Calculated properties

We ran r2SCAN meta-GGA on Mn2 Na4 O10 Rh1 Sc3 in P3m1 and found that its bulk modulus K is 117 GPa. We ran r2SCAN meta-GGA on cubic hafnia and found that its bulk modulus K is 271 GPa. Experiment gives HfO2 (PbCl2 type, Pnma) a bulk modulus of 340 GPa.